Simulation summary

Compound; Symmetry; System; expt.; Theory; Ionization energy [eV]
Sn3SeTe2; P-3m1; (10-10) surface, thickness t = 11.3 Å; -; PBE; 3.99
SnGe2Se3; P3m1; (11-20) surface, thickness t = 6.0 Å; -; PBEsol; 4.60
CuPt-ordered InGaP2; R3m; (11-20) surface, 4.0 Å film; -; HSE06@PBE; 5.93
CsCl-type CsI; Pm-3m; (110) surface, 6.4 Å film; CsI (Pm-3m): ionisation energy 6.4 eV (photoemission threshold); HSE06; 5.68
indium gallium arsenide InGa2As3; Cmc21; (110) surface, thickness t = 12.0 Å; -; PBEsol; 4.97
ordered Ga0.5Al0.5P; R3m; (11-20) surface, thickness t = 5.8 Å; -; PBE; 5.58
In2Ga3P5; Imm2; (100) surface, 4.0 Å film; -; PBE0@PBE; 6.35
InGaPSb; P3m1; (11-20) surface, 4.2 Å film; -; PBE; 5.23
indium gallium sulfide InGaS3; R32; (10-10) surface, thickness t = 7.4 Å; -; PBE; 6.28
GeSiN2O; Cm; (010) surface, 4.5 Å film; -; PBE; 6.31
cesium potassium tin chloride CsKSnCl6; F-43m; (110) surface, thickness t = 3.7 Å; -; WC; 6.99
Li2HOI; Pnma; (001) surface, 13.2 Å film; -; r2SCAN; 6.06